DFT results

orthorhombic PdRbCs$_2$O$_2$ in Pnnm by hybrid DFT (HSE06) -> computed band gap 1.74 eV
tetragonal CuIr$_5$La$_8$ in I$\bar{4}$ by DFT (r2SCAN) -> resistivity times mean free path along worst axis 120 ×10⁻¹⁶ Ω m²
hexagonal titanium phosphide in P6$_3$/mmc by DFT (r2SCAN) -> bulk modulus 146 GPa
CaMg2Rh2 in P4/mbm by DFT (r2SCAN) -> colour CIELAB (L*) 77, colour CIELAB (a*) -2, colour CIELAB (b*) 2, colour CIELAB (C*) 3